With HSE06 hybrid DFT, we obtain for electrons in the conduction band of β-PrZnPO a 600 K Seebeck coefficient when doped to 1e+18 carriers per cubic centimeter of -667 μV/K, a 600 K Seebeck coefficient when doped to 1e+19 carriers per cubic centimeter of -469 μV/K, a 600 K Seebeck coefficient when doped to 1e+20 carriers per cubic centimeter of -276 μV/K and a 600 K Seebeck coefficient when doped to 1e+21 carriers per cubic centimeter of -105 μV/K.
With HSE06+SOC, we obtain for PtGeSe3 (C2/m, No. 12) an intrinsic Seebeck coefficient along the direction of highest electrical conductivity at 900 K of -207 μV/K, a thermoelectric power of the undoped crystal along its second-best conducting axis at 900 K of -549 μV/K and a thermopower S at 900 K (undoped, direction of third-highest electrical conductivity) of -272 μV/K.
With r2SCAN meta-GGA, we obtain for RuAsP (Pmn21, No. 31) a position of the strongest Raman peak of 226 cm^-1, a percentage contribution of the strongest mode to the total integrated Raman intensity of 37, an absolute Raman scattering efficiency of the strongest line of 4800 ×10⁻⁹ per cm per sr, a summed Raman efficiency ΣS_i (all peaks) of 13000 ×10⁻⁹ per cm per sr and an average high-frequency dielectric constant ε∞ of 18.70.
With r2SCAN+U and HSE06, we obtain for Cs4CdNi3F12 (R-3m) a clamped-ion dielectric permittivity ε(∞) of 2.40, a vibrational part of the static dielectric constant of 4.04, a refractive index of 1.55, a n_max − n_min of 0.011, a R (below Eg) of 0.047 and an electronic polarisability of 25.4 Å³ per formula unit.
Calculations on Bi4Te5S (Cm, No. 8) with r2SCAN+rVV10 yield a first moment of the normalized bismuth partial phonon density of states of 69 cm^-1, a first moment of the normalized tellurium partial phonon density of states of 92 cm^-1 and a first moment of the normalized sulfur partial phonon density of states of 176 cm^-1.
Calculations on MgTaMoO6 (P42nm, No. 102) (calculated at 300 K) with r2SCAN+U yield a κL of 3.3 W m⁻¹ K⁻¹, a lattice thermal conductivity κ_pure of isotopically pure material of 3.3 W m⁻¹ K⁻¹, a lattice thermal conductivity at a grain size of 100 nm of 2.7 W m⁻¹ K⁻¹, a phonon thermal diffusivity of 1.2 mm²/s, a CV of 2.76 MJ/(m³ K) and an anharmonic phonon linewidth as a percentage of phonon frequency (weighted by heat capacity) of 5.5.
Calculations on Y2Cl3 (C2/m, No. 12) (calculated at 300 K) with r2SCAN+rVV10 yield a frequency at 50% cumulative lattice thermal conductivity for 100 nm grains of 75 cm^-1 and a frequency at 90% cumulative lattice thermal conductivity for 100 nm grains of 133 cm^-1.
Calculations on half-Heusler ZrRhSb with r2SCAN meta-GGA yield a one-dimensional r.m.s. amplitude of vibration of zirconium atoms at 298 K of 0.063 angstrom, a one-dimensional r.m.s. amplitude of vibration of rhodium atoms at 298 K of 0.065 angstrom and a one-dimensional r.m.s. amplitude of vibration of antimony atoms at 298 K of 0.064 angstrom.